Computed values

formula	system	method	remark	harmonic frequency shift on substituting ³⁰Si for ²⁸Si at a neighboring site 1.49 Å from the defect H atom [cm-1]
Si	Zn_{Si}–H_{i} center, charge 0, C1 but nearly Cs symmetry, local vibrational mode: the 2nd highest of 2, a bend or wag of H across its bonds to Si and Zn	r2SCAN meta-GGA	a nearby empty level may soften the modes too much; less sure, as it changed much in a smaller cell	-3.8